compound, case, theory, remark, thermodynamic energy threshold E_thr at 0 K [eV]
gas-phase dissociative electron attachment e⁻ + SnMe(NH2)2 → Sn(NH2)2 + CH3⁻, -, PBE0-D3(BJ)//ωB97X-D3(BJ), not checked against measurements, 0.98
gas-phase dissociative ionization e⁻ + Hdmpd → CH3CCHC(CH2)CH3⁺ (rearranged) + CH3 + 2 e⁻, "parent molecule: 2,4-dimethyl-1,3-pentadiene", CCSD(T)//ωB97X-D3(BJ), -, 10.10
polar dissociation of an isolated GeF4 molecule to GeF3⁺ and F⁻ by electron impact, -, CCSD(T)//ωB97X-D3(BJ), not checked against measurements, 12.11
the gas-phase dissociative electron attachment e⁻ + Ir(CO)3 → Ir(CO)2⁻ + CO, -, CCSD(T)//ωB97X-D3(BJ), not checked against measurements, -0.83
gas-phase electron-impact dissociative ionization Mo(C2H4)(CO) + e⁻ → CO⁺ + Mo(C2H4) + 2e⁻, -, PBE0-D3(BJ)//ωB97X-D3(BJ), not checked against measurements; a ground state's spin is unsure, 15.33
the gas-phase dissociative electron attachment e⁻ + CFCl → CF + Cl⁻, -, ωB97M-V//ωB97X-D3(BJ), not checked against measurements, -0.12
gas-phase ion-pair formation e⁻ + GaMe2(OCH2CF3) → GaMe2⁺ + OCH2CF3⁻ + e⁻, -, B2GP-PLYP-D3(BJ)//ωB97X-D3(BJ), not checked against measurements, 7.77
"dissociative (e,2e) reaction of gas-phase Zn(OAc)2 leading to neutral Zn(OAc) and structurally rearranged OAc⁺", -, r2SCAN-D4//ωB97X-D3(BJ), not checked against measurements, 12.11
WBr + O⁻ channel of DEA to gaseous WOBr, -, CCSD(T)//ωB97X-D3(BJ), not checked against measurements; some of this molecule's thresholds have a large triples correction, 6.20
the gas-phase dissociative electron attachment e⁻ + WPhF5 → WF5⁻ + Ph, -, ωB97M-V//ωB97X-D3(BJ), not checked against measurements, 0.03
"dissociative electron ionisation of an isolated BH(NH2) molecule giving neutral B(NH2), H⁺ and 2 outgoing electrons", -, B2GP-PLYP-D3(BJ)//ωB97X-D3(BJ), not checked against measurements, 16.59
F⁺ + B + 2e⁻ channel in the electron ionization of gas-phase BF, -, r2SCAN-D4//ωB97X-D3(BJ), not checked against measurements, 25.25
"dissociative electron ionisation of an isolated WH2F4 molecule giving neutral WHF4, H⁺ and 2 outgoing electrons", -, B2GP-PLYP-D3(BJ)//ωB97X-D3(BJ), not checked against measurements, 15.61
gas-phase dissociative ionization e⁻ + SiMe3(O2CH) → SiMe2(O2CH)⁺ + CH3 + 2 e⁻, -, PBE0-D3(BJ)//ωB97X-D3(BJ), not checked against measurements, 9.57
"dissociative electron ionisation of an isolated CF3OCHF2 molecule into CF3OCF2⁺, atomic hydrogen and 2 outgoing electrons", parent molecule: difluoromethyl trifluoromethyl ether, r2SCAN-D4//ωB97X-D3(BJ), -, 12.33
gas-phase dissociative ionization e⁻ + n-C4H10 → CH3CHCH2CH3⁺ + H + 2 e⁻, parent molecule: butane, ωB97M-V//ωB97X-D3(BJ), -, 11.23
gas-phase dissociative ionization e⁻ + RhCp(CO)(CNMe) → RhCp(CO)⁺ + CNMe + 2 e⁻, CNMe: methyl isocyanide, B2GP-PLYP-D3(BJ)//ωB97X-D3(BJ), not checked against measurements, 9.47
gas-phase dissociative ionization e⁻ + ScH(NHMe)2 → ScH(NHMe)⁺ + NHMe + 2 e⁻, -, r2SCAN-D4//ωB97X-D3(BJ), not checked against measurements, 9.81
gas-phase dissociative ionization e⁻ + HfCl2(NEt2) → HfCl(NEt2) + Cl⁺ + 2 e⁻, -, r2SCAN-D4//ωB97X-D3(BJ), not checked against measurements; the spin-orbit correction may lower a closed shell slightly too much, 18.50
gas-phase dissociative electron attachment e⁻ + InMe2(NSi2H6) → InMe2⁻ + NSi2H6, -, CCSD(T)//ωB97X-D3(BJ), not checked against measurements, 2.51
gas-phase dissociative ionization e⁻ + MoCl5(NHMe2) → MoCl5 + HNMe2⁺ + 2 e⁻, -, ωB97M-V//ωB97X-D3(BJ), not checked against measurements, 9.37
gas-phase ion-pair formation e⁻ + MoCp(CO)2(NO) → Mo(CO)2(NO)⁺ + Cp⁻ + e⁻, -, r2SCAN-D4//ωB97X-D3(BJ), not checked against measurements, 10.02
gas-phase dissociative electron attachment e⁻ + AlH2(OtBu) → AlH2⁻ + OtBu, -, B2GP-PLYP-D3(BJ)//ωB97X-D3(BJ), not checked against measurements, 4.13
the gas-phase dissociative ionization e⁻ + Ru(tBu-dad) → Ru + tBu-dad⁺ + 2 e⁻, "tBu-dad: 1,4-di-tert-butyl-1,4-diazabutadiene", r2SCAN-D4//ωB97X-D3(BJ), not checked against measurements; a ground state's spin is unsure; an atom's spin-orbit lowering may be too small, 10.78
gas-phase ion-pair formation e⁻ + AsEt → As⁻ + C2H5⁺ + e⁻, -, ωB97M-V//ωB97X-D3(BJ), not checked against measurements, 9.45
gas-phase dissociative ionization e⁻ + HfCl(NMe2) → Hf(NMe2)⁺ + Cl + 2 e⁻, -, B2GP-PLYP-D3(BJ)//ωB97X-D3(BJ), not checked against measurements; the spin-orbit correction may lower a closed shell slightly too much, 11.10
gas-phase dissociative electron attachment e⁻ + InMe2F → InMe2⁻ + F, -, B2GP-PLYP-D3(BJ)//ωB97X-D3(BJ), not checked against measurements, 3.95
BH(SiH3) + H⁻ channel of DEA to gaseous BH2(SiH3), -, CCSD(T)//ωB97X-D3(BJ), not checked against measurements, 3.57
"dissociative electron ionisation of an isolated Ru(O)H2 molecule giving neutral Ru(O)H, H⁺ and 2 outgoing electrons", -, ωB97M-V//ωB97X-D3(BJ), not checked against measurements, 16.20
the gas-phase dissociative ionization e⁻ + IrCl → Ir⁺ + Cl + 2 e⁻, -, r2SCAN-D4//ωB97X-D3(BJ), not checked against measurements; a ground state's spin is unsure, 12.55
Mo(C6H6)⁻ + CO⁺ ion-pair channel of gas-phase Mo(C6H6)(CO) under electron impact, -, r2SCAN-D4//ωB97X-D3(BJ), not checked against measurements, 15.67
the gas-phase dissociative ionization e⁻ + SbH2(NMe2) → SbH2⁺ + NMe2 + 2 e⁻, -, CCSD(T)//ωB97X-D3(BJ), not checked against measurements, 10.67